DFT results

At the r2SCAN+rVV10 level, an Au(110) substrate with a pseudomorphic Rh coating (2 monolayers) shows a WF of 4.70 eV, a shortest distance between the first layer and substrate Au atoms of 2.93 Å, a first-layer Bader charge per atom of 0.07 e, an absolute value of the Hirshfeld-projected spin moment per atom, top layer of 1.38 μ_B and a d-band centre of the outermost atomic layer, referenced to the Fermi energy of -1.53 eV.
At the rev-vdW-DF2 level, an adlayer of TiCp on Si-terminated TiSi(210) (axes b < c < a) (1.95 nm² cell) (remark: at best metastable in rev-vdW-DF2) shows a Φ(θ = 4.6 nm⁻²) of 3.11 eV and an average Bader charge per adsorbate at a coverage of 4.6 nm⁻² of 0.21 e.
At the r2SCAN+rVV10 level, pseudomorphic Mo on monolayer WSe2 (2 monolayers) shows a WF of 3.55 eV, a shortest distance between the first layer and substrate Se atoms of 2.72 Å, a first-layer Bader charge per atom of 0.15 e, an absolute value of the Hirshfeld-projected spin moment per atom, top layer of 0.00 μ_B and a d-band centre of the outermost atomic layer, referenced to the Fermi energy of -0.01 eV.
At the PBEsol on rescaled r2SCAN geometries level, a free-standing 0.67 nm thick (110) film of molybdenum (#229) (3 atomic layers, with 7.1 H atoms/nm² adsorbed in an ordered layer on the top face) (remark: this method missed its lab check on elements' work functions) shows a work function Φ averaged over both faces of 4.71 eV.
According to r2SCAN+rVV10, a single Ir adatom on suspended graphene containing a divacancy with its 4 edge atoms alternately replaced by N and O (where it lands, in a periodic sheet of 70 atoms) has a work function Φ from the vacuum level on the atom's side of 3.75 eV.
At the r2SCAN+rVV10 level, pseudomorphic Cu/TaC(100) with a clean substrate surface (1 monolayer) shows a WF of 4.59 eV, a shortest distance between the first layer and substrate C atoms of 1.90 Å, a first-layer Bader charge per atom of 0.02 e, an absolute value of the Hirshfeld-projected spin moment per atom, top layer of 0.00 μ_B and a d-band centre of the outermost atomic layer, referenced to the Fermi energy of -2.66 eV.
At the r2SCAN+rVV10 level, pseudomorphic Cu/TiN(100) with a clean substrate surface (1 monolayer) shows a WF of 5.01 eV, a shortest distance between the first layer and substrate N atoms of 1.95 Å, a first-layer Bader charge per atom of -0.02 e, an absolute value of the Hirshfeld-projected spin moment per atom, top layer of 0.00 μ_B and a d-band centre of the outermost atomic layer, referenced to the Fermi energy of -2.34 eV.
According to r2SCAN+rVV10, one Sn atom on unsupported perfect graphene (where it lands, in a periodic sheet of 72 atoms) has a work function Φ from the vacuum level on the atom's side of 4.07 eV.